Calculated properties

Within r2SCAN, LaNi6In6 (space group Immm) is found to have a states at the Fermi level of 0.59 per eV per atom.

Within r2SCAN, Ti₂RuS₄ (space group #12) is found to have a states at the Fermi level of 0.54 per eV per atom.

Within r2SCAN, Ca₂Pd₃Sn₅ (space group #36) is found to have a states at the Fermi level of 0.29 per eV per atom.

TiRuIrPt (space group #47) was studied in r2SCAN, where its states at the Fermi level equals 0.78 per eV per atom.